First-principles data

When an In atom (bonded to 5 O; to 6 O without the defect; 3.85 Å from the defect) at an O vacancy (charge +2; the missing O was bonded to 3 In and 1 Ga; nearest metals In at 2.3 Å, Ga at 2.4 Å, In at 2.6 Å, In at 2.8 Å and In at 3.8 Å) in In-Ga-O in the amorphous phase (In:Ga at. ratio 1:1) is calculated with LAK on r2SCAN geometries (remark: such values missed their lab check, which had only other elements; a learned potential made the glass), the nuclear quadrupole interaction constant C_Q(¹¹⁵In) is 351 MHz.